Within r²SCAN, an In atom (neighbours O at 2.09, 2.19, 2.21, 2.32, 2.34 and 2.37 Å; nearest metal Ga at 3.02 Å; 4.75 Å from the defect) at an O vacancy holding one H (charge 0; as H on metal; the missing O was bonded to 2 In, 1 Ga and 1 Zn; nearest metals In at 1.9 Å, In at 2.5 Å, Zn at 2.6 Å, Ga at 2.9 Å and Zn at 3.4 Å) in a-InGaZnO$_{4}$ (low density, 4.75 g/cc) (remark: a learned potential made the glass; it may ionize in a larger cell; this form is never the stable one in HSE06) is found to have a net s spin on the atom (in its PAW sphere) of 0.006 electrons, a net p spin on the atom (in its PAW sphere) of 0.001 electrons and a net d spin on the atom (in its PAW sphere) of 0.000 electrons.